First-principles data

When fluorine incorporated in place of oxygen in a low-density amorphous InGaZnO₄ network (mass density 5.24 g/cm³) (at an O site originally bonded to Ga at 1.82 Å, In at 2.15 Å, In at 2.19 Å) is calculated with HISS (remark: a learned potential made the glass; not checked against measurements; one site in one model), the reaction energy of filling the O vacancy (negative if favourable) (from ½F2, charge 0 when empty and +1 when filled, Fermi level at the conduction band minimum) is -4.94 eV and the reaction energy of filling the O vacancy (negative if favourable) (from ½F2, charge +2 when empty and +1 when filled, Fermi level at the conduction band minimum) is -6.31 eV.